Computed values

HSE06+D3 run on CsAsS (No. 12) finished: volume per atom = 33 Å³/atom
HSE06 run on SiBCP (No. 156) finished: calculated minimum direct band gap = 4.08 eV, density = 3.11 g/cc, signed distance to the hull of all other phases (positive above) = 139 meV atom⁻¹